Calculated properties

## CsKS2 (Imm2)
DFT-PBEsol results
volume: 36.8 Å³/atom

## TiZrSnS6 (Cm)
rVV10 results
volume: 22.5 Å³/atom

## TaRu3Al2 (Cmmm)
PET-OMat-S (machine-learned potential) results
volume: 14.4 Å³/atom

## LaYO4 (P1), +3% biaxial strain in the (010) plane
DFT-HSE06 results
volume: 14.7 Å³/atom